PW6B95-D3(BJ)//ωB97X-D3(BJ) predicts that the gas-phase ligand exchange MoO2F2 + AlCl3 → MoO2ClF + AlCl2F (remark: not checked against measurements) has a ΔH_rxn at 298 K of -25.9 kJ mol⁻¹. PBE0-D3(BJ)//ωB97X-D3(BJ) predicts that the gas-phase protolysis CoCp2 + CH3OH → Co(CH3O)Cp + CpH (remark: the same calculation in ωB97M-V missed its lab check on transition metals' reaction enthalpies) has a ΔH_rxn at 298 K of 87.7 kJ mol⁻¹. CCSD(T)//PBE0-D3(BJ) predicts that the gas-phase reaction Sn(tBu)(NMe2)3 + NH3 → Sn(NH2)(NMe2)3 + isobutane (remark: not checked against measurements) has an enthalpy of reaction at 298 K of -24.5 kJ mol⁻¹. ωB97M(2)//PBE0-D3(BJ) predicts that the gas-phase reaction Hf(OMe)4 → HfH(OMe)3 + HCHO (remark: not checked against measurements) has an enthalpy of reaction at 298 K of 243.6 kJ mol⁻¹. r2SCAN-D4//PBE0-D3(BJ) predicts that the gas-phase reaction V(OMe)4 + NH3 → V(NH2)(OMe)3 + MeOH (remark: not checked against measurements) has an enthalpy of reaction at 298 K of 54.1 kJ mol⁻¹. rev-vdW-DF2//PBE0-D3(BJ) predicts that the gas-phase reaction CH2C(NH2)NH2 → CHCNH2 + NH3 (remark: not checked against measurements) has an enthalpy of reaction at 298 K of 169.9 kJ mol⁻¹. optB88-vdW//PBE0-D3(BJ) gives the gas-phase reaction cyclo[CH(SiI3)CHCHCHCH] → Cp + SiI3 (remark: not checked against measurements) an enthalpy of reaction at 298 K of 249.1 kJ mol⁻¹. ωB97M-V//PBE0-D3(BJ) gives the gas-phase reaction Si(nPr)(OMe)3 + HF → SiF(OMe)3 + C3H8 an enthalpy of reaction at 298 K of -150.2 kJ mol⁻¹, a free energy change ΔG for the reaction at 298 K, 1 bar of -155 kJ mol⁻¹, a free energy change ΔG for the reaction at 500 K, 1 bar of -159 kJ mol⁻¹ and a free energy change ΔG for the reaction at 700 K, 1 bar of -163 kJ mol⁻¹. ωB97M-V//ωB97X-D3(BJ) (ωB97X-V for some structures) gives the gas-phase reaction Ru(cymene) + Si(OH)(NH2)3 → RuH(OSi(NH2)3)(cymene) (second reactant: a molecular model of a silanol on nitride; surface modeled: silicon nitride; cymene: p-cymene) (remark: not checked against measurements) a ΔH_rxn at 298 K of -163.7 kJ mol⁻¹, a Gibbs free energy of the products relative to the reactants at 100 °C and 1 bar of -83.0 kJ mol⁻¹, a Gibbs free energy of the products relative to the reactants at 200 °C and 1 bar of -60.2 kJ mol⁻¹, a Gibbs free energy of the products relative to the reactants at 300 °C and 1 bar of -37.2 kJ mol⁻¹ and a Gibbs free energy of the products relative to the reactants at 400 °C and 1 bar of -14.3 kJ mol⁻¹. ωB97M-V//PBE0-D3(BJ) gives the gas-phase reaction HI → H + I (remark: not checked against measurements) an enthalpy of reaction at 298 K of 284.9 kJ mol⁻¹. CCSD(T)//PBE0-D3(BJ) gives the gas-phase reaction ZrCp2Cl2 + NH3 → ZrCp2Cl(NH2) + HCl (remark: not checked against measurements) an enthalpy of reaction at 298 K of 94.9 kJ mol⁻¹. ωB97M-V//ωB97X-D3(BJ) gives the gas-phase reaction RuO4 + SiH(OSiH3)3 → RuO2(OSi(OSiH3)3)(OH) (second reactant: a molecular model of a hydride; surface modeled: silica) (remark: not checked against measurements) a ΔH_rxn at 298 K of -399.6 kJ mol⁻¹, a Gibbs free energy of the products relative to the reactants at 100 °C and 1 bar of -344.8 kJ mol⁻¹, a Gibbs free energy of the products relative to the reactants at 200 °C and 1 bar of -329.3 kJ mol⁻¹, a Gibbs free energy of the products relative to the reactants at 300 °C and 1 bar of -313.9 kJ mol⁻¹ and a Gibbs free energy of the products relative to the reactants at 400 °C and 1 bar of -298.5 kJ mol⁻¹. r2SCAN+rVV10//PBE0-D3(BJ) predicts that the gas-phase reaction SiH4 → SiH2 + H2 (remark: the same calculation in ωB97M-V missed its lab check) has an enthalpy of reaction at 298 K of 255.0 kJ mol⁻¹. PBE0-D3(BJ)//ωB97X-D3(BJ) gives the gas-phase reaction SiCl(CH3)3 + Si(OCH3)(OSiH3)3 → Si(CH3)3(OSi(OSiH3)3) + CH3Cl (second reactant: a molecular model of a methoxy group; surface modeled: silica) (remark: not checked against measurements) a ΔH_rxn at 298 K of -40.2 kJ mol⁻¹. CCSD(T)//ωB97X-D3(BJ) gives the gas-phase reaction RuO4 + Si(NH2)3 → RuO3 + Si(O)(NH2)3 (second reactant: a molecular model of a K centre, which is a threefold Si with an unpaired electron; surface modeled: silicon nitride) (remark: not checked against measurements; the pair has a much lower bound form, so the molecule may stay on the site instead) a ΔH_rxn at 298 K of -124.9 kJ mol⁻¹. ωB97M(2)//PBE0-D3(BJ) gives the gas-phase reaction BiH2(vinyl) → BiH3 + C2H2 (remark: not checked against measurements) an enthalpy of reaction at 298 K of 142.2 kJ mol⁻¹. r2SCAN-D4//PBE0-D3(BJ) predicts that the gas-phase reaction Al(CH3CH(CH2)CH3)2(CH3O) → Al(CH3CH(CH2)CH3)2 + CH3O (remark: not checked against measurements) has an enthalpy of reaction at 298 K of 456.3 kJ mol⁻¹. ωB97M(2)//PBE0-D3(BJ) gives the gas-phase reaction AlH2Cp → AlH2 + Cp (remark: not checked against measurements) an enthalpy of reaction at 298 K of 344.4 kJ mol⁻¹. PBE0-D3(BJ) gives the gas-phase reaction Al(N(CH3)2)2Cl → Al(N(CH3)2)2 + Cl (remark: not checked against measurements) an enthalpy of reaction at 298 K of 496.8 kJ mol⁻¹ and a ΔS at 298 K and 1 bar of 137 J/(mol K). ωB97M-V//ωB97X-D3(BJ) (ωB97X-V for some structures) predicts that the gas-phase silylation Mo(CH2CHCH2)Cp(CO)2 + SiH4 → Mo(CH2CHCH2)(SiH3)(CO)2 + CpH (remark: not checked against measurements) has a ΔH_rxn at 298 K of 235.9 kJ mol⁻¹, a Gibbs free energy of the products relative to the reactants at 100 °C and 1 bar of 215.2 kJ mol⁻¹, a Gibbs free energy of the products relative to the reactants at 200 °C and 1 bar of 209.5 kJ mol⁻¹, a Gibbs free energy of the products relative to the reactants at 300 °C and 1 bar of 203.6 kJ mol⁻¹ and a Gibbs free energy of the products relative to the reactants at 400 °C and 1 bar of 197.7 kJ mol⁻¹. CCSD(T)//PBE0-D3(BJ) gives the gas-phase reaction Al(CH3CH(CH2)CH3)F2 → Al(CH3CH(CH2)CH3)F + F (remark: not checked against measurements) an enthalpy of reaction at 298 K of 663.4 kJ mol⁻¹. RPBE//PBE0-D3(BJ) predicts that the gas-phase reaction SiI3OC(CH3)(CHC(CH3)(O)) → SiIOC(CH3)(CHC(CH3)(O)) + I2 (remark: not checked against measurements) has an enthalpy of reaction at 298 K of 131.5 kJ mol⁻¹. PW6B95-D3(BJ)//ωB97X-D3(BJ) gives the gas-phase reaction HfCpCl3 + cyclo[CH2SiH2CH2SiH2] → Hf(CH2SiH2CH2SiH2(cyclo[CHCHCHCHCH]))Cl3 (second reactant: a molecular model of a carbosilane ring of two Si; surface modeled: a low-k organosilicate) (remark: not checked against measurements; the new group bends back onto the metal, which a surface may not allow) a ΔH_rxn at 298 K of 78.8 kJ mol⁻¹. ωB97M(2)//PBE0-D3(BJ) gives the gas-phase reaction Al(CH3CH(CH2)CH3)I2 → AlI2 + CH3CH(CH2)CH3 (remark: not checked against measurements) an enthalpy of reaction at 298 K of 325.8 kJ mol⁻¹.